Computed values

With PBEsol, we obtain for hexagonal WO3 in #191 (uniaxial strain ε = -0.8% along [0001]) an elastic strain energy of 1.977 meV per atom and a stress along the uniaxial loading direction (positive for tension) of -4.915 GPa.
Calculations on A-type La2O3 with vdW-DF-C09 yield a C33 of 141.5 GPa and a C44 of 75.41 GPa.
Calculations on Ga7P5As2 in #160 with GFN1-xTB (tight binding) yield a C44 of 31.66 GPa, a Hill-averaged Poisson ratio of 0.273, a calculated Vickers hardness (empirical relation) of 5.318 GPa, a longitudinal sound speed in the polycrystalline material of 5.239 km/s, a S-wave velocity of the polycrystalline material of 2.929 km/s and a Debye temperature from elastic wave velocities of 341.8 K.
Calculations on BaMo6S8 Chevrel phase (biaxial ε∥ = +1.6%, (0001) plane) with WC yield a calculated bandgap energy of 0.0 eV.